{"formula": "amorphous InGaZnO4 of low density (4.75 g/cm³)", "case": "O atom (neighbours Ga at 1.90 Å (which has 4 O), In at 2.08 Å (5 O), In at 2.09 Å (4 O); 3.0 Å from the defect) at an O vacancy (charge +1; the missing O was bonded to 1 In and 2 Ga; nearest metals In at 1.7 Å, Ga at 1.8 Å, Ga at 2.3 Å, Ga at 3.2 Å and Ga at 3.6 Å)", "xc": "r²SCAN", "remark": "not checked against measurements; a learned potential made the glass; this form is never the stable one in HSE06", "¹⁷O Fermi contact term [MHz]": -91.0, "principal value of A(¹⁷O) with the smallest magnitude [MHz]": -81.0, "principal ¹⁷O hyperfine coupling constant of intermediate magnitude [MHz]": -81.0, "largest-magnitude principal value of the ¹⁷O hyperfine tensor [MHz]": -109}